We ran r²SCAN on Zr3CTe3 [P21/m] and found that its band centre from the Fermi level (filled shells, Te 5p) is -2.85 eV.

We ran r²SCAN+U+rVV10 on Tl3VBr7 [C2] and found that its band centre from the Fermi level (filled shells, Br 4p) is -2.55 eV.

We ran r²SCAN+rVV10 on Ba2LaSe3 [P-3m1] and found that its band centre from the Fermi level (filled shells, Se 4p) is -3.76 eV.

We ran r²SCAN+rVV10 on La6SiAs2Se3 [C2/m] and found that its band centre from the Fermi level (filled shells, As 4s) is -10.47 eV, its electrons per atom (filled shells, As 4p) is 3.8, its band centre from the Fermi level (filled shells, As 4p) is -2.48 eV, its electrons per atom (filled shells, Se 4p) is 4.5 and its band centre from the Fermi level (filled shells, Se 4p) is -4.06 eV.

We ran r²SCAN on Y2MgCBi [P4/mmm] and found that its band centre from the Fermi level (filled shells, Bi 6p) is -3.54 eV.

We ran r²SCAN+rVV10 on U3HfSb5 [P63/mcm] and found that its band centre from the Fermi level (filled shells, Sb 5s) is -9.69 eV, its electrons per atom (filled shells, Sb 5p) is 3.3 and its band centre from the Fermi level (filled shells, Sb 5p) is -3.03 eV.

We ran r²SCAN+rVV10 on La6Bi3TeSe2 [C2/m] and found that its band centre from the Fermi level (filled shells, Bi 6p) is -2.27 eV, its electrons per atom (filled shells, Te 5s) is 1.6, its band centre from the Fermi level (filled shells, Te 5s) is -12.16 eV, its electrons per atom (filled shells, Te 5p) is 4.4, its band centre from the Fermi level (filled shells, Te 5p) is -3.96 eV and its electrons per atom (filled shells, Se 4p) is 4.5.

We ran r²SCAN on PaCoP [P-3m1] and found that its band centre from the Fermi level (filled shells, P 3p) is -4.28 eV.

When Ta2WTe2Se4 [P3m1] is calculated with r²SCAN+rVV10, the band centre from the Fermi level (filled shells, Te 5p) is -3.11 eV, the electrons per atom (filled shells, Se 4p) is 4.4 and the band centre from the Fermi level (filled shells, Se 4p) is -3.19 eV.

When Ta2MoTe2S4 [P3m1] is calculated with r²SCAN+rVV10, the band centre from the Fermi level (filled shells, Te 5p) is -3.10 eV, the electrons per atom (filled shells, S 3p) is 4.4 and the band centre from the Fermi level (filled shells, S 3p) is -3.42 eV.

We ran r²SCAN+rVV10 on La2GeBi [Cmcm] and found that its band centre from the Fermi level (filled shells, Ge 4p) is -2.06 eV, its electrons per atom (filled shells, Bi 6s) is 1.5, its band centre from the Fermi level (filled shells, Bi 6s) is -10.50 eV, its electrons per atom (filled shells, Bi 6p) is 3.6 and its band centre from the Fermi level (filled shells, Bi 6p) is -2.00 eV.

When LaMgSb2 [P4/nmm] is calculated with r²SCAN+rVV10, the band centre from the Fermi level (filled shells, Sb 5p) is -3.10 eV.

When Eu11Zn6As12 [C2/m] is calculated with r²SCAN+rVV10, the band centre from the Fermi level (filled shells, As 4s) is -11.18 eV, the electrons per atom (filled shells, As 4p) is 3.9 and the band centre from the Fermi level (filled shells, As 4p) is -2.97 eV.

When LaPTe [Pnma] is calculated with r²SCAN+rVV10, the band centre from the Fermi level (filled shells, Te 5s) is -10.63 eV, the electrons per atom (filled shells, Te 5p) is 4.4 and the band centre from the Fermi level (filled shells, Te 5p) is -2.25 eV.

When Ag2GeSbS4 [Pmn21] is calculated with r²SCAN, the band centre from the Fermi level (filled shells, Sb 5s) is -9.07 eV, the electrons per atom (filled shells, Sb 5p) is 2.6, the band centre from the Fermi level (filled shells, Sb 5p) is -3.83 eV, the electrons per atom (filled shells, S 3p) is 4.7 and the band centre from the Fermi level (filled shells, S 3p) is -4.25 eV.

When Y8GeBi3Te4 [R-3m] is calculated with r²SCAN+rVV10, the band centre from the Fermi level (filled shells, Bi 6s) is -11.48 eV, the electrons per atom (filled shells, Bi 6p) is 3.9, the band centre from the Fermi level (filled shells, Bi 6p) is -2.89 eV, the electrons per atom (filled shells, Te 5s) is 1.6, the band centre from the Fermi level (filled shells, Te 5s) is -12.65 eV and the electrons per atom (filled shells, Te 5p) is 4.6.

We ran r²SCAN+rVV10 on Y6TeSe5 [C2/m] and found that its band centre from the Fermi level (filled shells, Se 4p) is -5.30 eV.

We ran r²SCAN+rVV10 on BaIn2Sb2 [R-3m] and found that its band centre from the Fermi level (filled shells, Sb 5s) is -9.80 eV, its electrons per atom (filled shells, Sb 5p) is 4.0 and its band centre from the Fermi level (filled shells, Sb 5p) is -2.88 eV.

We ran r²SCAN on Y2V4Al3C3 [C2/c] and found that its band centre from the Fermi level (filled shells, C 2p) is -3.77 eV.

When Y6P2Te3Se [C2/m] is calculated with r²SCAN+rVV10, the band centre from the Fermi level (filled shells, Te 5p) is -4.09 eV, the electrons per atom (filled shells, Se 4p) is 4.6 and the band centre from the Fermi level (filled shells, Se 4p) is -5.16 eV.

When Y5GaS4 [I4/m] is calculated with r²SCAN, the band centre from the Fermi level (filled shells, S 3p) is -5.22 eV.

We ran r²SCAN+rVV10 on Y4SbSe3 [Cmmm] and found that its band centre from the Fermi level (filled shells, Se 4p) is -5.21 eV.

We ran r²SCAN+rVV10 on Ba3LaSe4 [Cmmm] and found that its band centre from the Fermi level (filled shells, Se 4p) is -3.74 eV.

We ran r²SCAN+rVV10 on Y2BiSe [R-3m] and found that its band centre from the Fermi level (filled shells, Se 4p) is -5.13 eV.

When La6Bi3Sb2Se [C2/m] is calculated with r²SCAN+rVV10, the band centre from the Fermi level (filled shells, Se 4p) is -4.06 eV.

We ran r²SCAN on YFe2AlC [Cmcm] and found that its band centre from the Fermi level (filled shells, C 2p) is -3.22 eV.

We ran r²SCAN+rVV10 on La3PS2 [P-3m1] and found that its band centre from the Fermi level (filled shells, S 3p) is -4.55 eV.

We ran r²SCAN+rVV10 on Tl2IrBr2Cl4 [C2/m] and found that its band centre from the Fermi level (filled shells, Br 4p) is -2.37 eV, its electrons per atom (filled shells, Cl 3p) is 5.3 and its band centre from the Fermi level (filled shells, Cl 3p) is -2.80 eV.

We ran r²SCAN+rVV10 on CeTe [Pm-3m] and found that its band centre from the Fermi level (filled shells, Te 5p) is -3.61 eV.

We ran r²SCAN+rVV10 on Y6Ge2SbSe3 [C2/m] and found that its band centre from the Fermi level (filled shells, Sb 5s) is -9.79 eV, its electrons per atom (filled shells, Sb 5p) is 3.9, its band centre from the Fermi level (filled shells, Sb 5p) is -2.76 eV, its electrons per atom (filled shells, Se 4p) is 4.7 and its band centre from the Fermi level (filled shells, Se 4p) is -4.54 eV.

When Y4Bi3Sb [P2/c] is calculated with r²SCAN+rVV10, the band centre from the Fermi level (filled shells, Sb 5s) is -9.31 eV, the electrons per atom (filled shells, Sb 5p) is 3.9 and the band centre from the Fermi level (filled shells, Sb 5p) is -2.45 eV.

We ran r²SCAN on TlMnVSe3 [Cmcm] and found that its band centre from the Fermi level (filled shells, V 3d) is -1.72 eV, its electrons per atom (filled shells, Se 4p) is 4.7 and its band centre from the Fermi level (filled shells, Se 4p) is -2.95 eV.